DFT results

Formula, System, Theory, Remark, Result
4-layer stack of BN in Ab Bc Ca Bc stacking, "stacking written from the bottom layer up, anion sites capitalized", rev-vdW-DF2, not checked against measurements, avg. ESP at layer 2 atoms minus avg. ESP at layer 1 atoms (bottom-up numbering) 162.6 mV; avg. ESP at layer 3 atoms minus avg. ESP at layer 2 atoms (bottom-up numbering) 135.3 mV; avg. ESP at layer 4 atoms minus avg. ESP at layer 3 atoms (bottom-up numbering) -156.6 mV
5-layer stack of InSe in AbbA BccB AbbA BccB AbbA stacking, "stacking written from the bottom layer up, anion sites capitalized", optB86b-vdW, not checked against measurements, avg. ESP at layer 2 atoms minus avg. ESP at layer 1 atoms (bottom-up numbering) 9.9 mV; avg. ESP at layer 3 atoms minus avg. ESP at layer 2 atoms (bottom-up numbering) 13.5 mV; avg. ESP at layer 4 atoms minus avg. ESP at layer 3 atoms (bottom-up numbering) -13.5 mV; avg. ESP at layer 5 atoms minus avg. ESP at layer 4 atoms (bottom-up numbering) -9.9 mV
5-layer WSe2 slab with the stacking sequence AbA-BaB-AcA-BaB-AbA, "stacking written from the bottom layer up, anion sites capitalized", HSE06 on r²SCAN+rVV10 geometries, not checked against measurements, avg. ESP at layer 2 atoms minus avg. ESP at layer 1 atoms (bottom-up numbering) 7.1 mV; avg. ESP at layer 3 atoms minus avg. ESP at layer 2 atoms (bottom-up numbering) -43.8 mV; avg. ESP at layer 4 atoms minus avg. ESP at layer 3 atoms (bottom-up numbering) 43.8 mV; avg. ESP at layer 5 atoms minus avg. ESP at layer 4 atoms (bottom-up numbering) -7.1 mV
AbA-BcB-AbA-BcB-AbA-stacked 5-layer MoSe2, "stacking written from the bottom layer up, anion sites capitalized", rev-vdW-DF2 with spin-orbit coupling, not checked against measurements, avg. ESP at layer 2 atoms minus avg. ESP at layer 1 atoms (bottom-up numbering) -40.9 mV; avg. ESP at layer 3 atoms minus avg. ESP at layer 2 atoms (bottom-up numbering) 50.0 mV; avg. ESP at layer 4 atoms minus avg. ESP at layer 3 atoms (bottom-up numbering) -50.0 mV; avg. ESP at layer 5 atoms minus avg. ESP at layer 4 atoms (bottom-up numbering) 40.9 mV